Computed values

crystal  symmetry  method  elastic constant C44 [GPa]  ν (Hill average)
LaBiAl2O6  P-3m1  SevenNet-0 (machine-learned potential)  100.6  0.418